DFT-PBEsol run on Cu3Sb (P63/mmc, #194) finished: resistivity ρ at 300 K = 17.1 uOhm cm
DFT (r2SCAN) run on Al2CuV (P4/mmm, #123) finished: resistivity ρ at 300 K = 9.3 uOhm cm
DFT-PBEsol run on TiWSiGe3 (Cm, #8) finished: resistivity ρ at 300 K = 13.5 uOhm cm
DFT-PBEsol run on MoNb3Si2Ge2 (Pmm2, #25) (remark: doubtful) finished: resistivity ρ at 300 K = 29.4 uOhm cm
DFT (r2SCAN) run on Al3Ti2 (C2/m, #12) finished: resistivity ρ at 300 K = 61.9 uOhm cm
DFT (r2SCAN) run on Ca2AuCu (P4/mmm) finished: resistivity ρ at 300 K = 12.7 uOhm cm
DFT (r2SCAN) run on Mo3VTa2 (P4/mmm, #123), lattice parameters set to Ta2NbMo3 values finished: resistivity ρ at 300 K = 8.1 uOhm cm
DFT-PBEsol run on Y2NS (P63/mmc, #194), lattice parameters set to Sc2NS values finished: resistivity ρ at 300 K = 14.1 uOhm cm
DFT-PBEsol run on W3Ta2TiN6 (P3m1, #156) (remark: doubtful) finished: resistivity ρ at 300 K = 203.4 uOhm cm
DFT (r2SCAN) run on WHfC (P31m, #157) finished: resistivity ρ at 300 K = 69.0 uOhm cm
DFT-PBEsol run on Ta2BaP2 (I4/mmm, #139) finished: resistivity ρ at 300 K = 20.3 uOhm cm
DFT (r2SCAN) run on AlTi2TaB8 (P6/mmm, #191) finished: resistivity ρ at 300 K = 15.7 uOhm cm
DFT (r2SCAN) run on V2TiC2 (Immm, #71) finished: resistivity ρ at 300 K = 17.0 uOhm cm
DFT (r2SCAN) run on NiRuCa2Ge2 (P-4m2, #115) finished: resistivity ρ at 300 K = 34.7 uOhm cm
DFT-PBEsol run on TaTiN2 (Pmmn, #59) finished: resistivity ρ at 300 K = 22.5 uOhm cm
DFT-PBEsol run on WNbCN (Pmn21, #31) finished: resistivity ρ at 300 K = 17.8 uOhm cm